Computed values

When an In atom (neighbours O at 2.05, 2.11, 2.12, 2.22 and 2.41 Å; nearest metal Zn at 3.01 Å; 2.38 Å from the defect) at interstitial H (charge +1; as a hydroxyl; nearest metals In at 2.4 Å, Zn at 2.4 Å, In at 2.7 Å, Zn at 2.7 Å and In at 2.7 Å) in amorphous In-Zn oxide (In:Zn = 1:1) is calculated with r²SCAN (remark: not checked against measurements; a learned potential made the glass; without the cell's charged background, about 0.2 eV higher per unit of positive charge; with the core hole its sign may differ), the initial-state In 1s core-level binding energy shift relative to the In average in the defect-free film is 0.33 eV and the In 1s binding energy shift in the initial-state approximation, relative to the same atom without the defect is 0.46 eV.

We ran r²SCAN on an In atom (bonded to 6 O; 2.73 Å from the defect) at interstitial H (charge +1; as a hydroxyl; nearest metals In at 2.6 Å, Ga at 2.6 Å, In at 2.7 Å, In at 2.8 Å and In at 3.5 Å) in amorphous In-Ga-O with In:Ga = 2:1 (remark: not checked against measurements; a learned potential made the glass; without the cell's charged background, about 0.2 eV higher per unit of positive charge; with the core hole its sign may differ) and found that its initial-state In 1s core-level binding energy shift relative to the In average in the defect-free film is 0.07 eV and its In 1s binding energy shift in the initial-state approximation, relative to the same atom without the defect is 0.23 eV.